the reactant complex of the gas-phase protolysis Ni(tmeda)Cl2 + N2H4 → Ni(NH2NH)(tmeda)Cl + HCl, triplet; tmeda: tetramethylethylenediamine / ωB97X-D3(BJ) (ωB97X-V for some structures) / ΔS(298 K, 1 bar) relative to separated reactants -173.1 J/(mol K)
gaseous Ru(CO)2(PH3), name: dicarbonyl(phosphine)ruthenium / ωB97M-V//ωB97X-D3(BJ) / Ru 4d character of the vertically ionized orbital 81 % / Ru 5s character of the vertically ionized orbital 14 % / r_rms of the orbital vacated on vertical ionisation 1.3 angstrom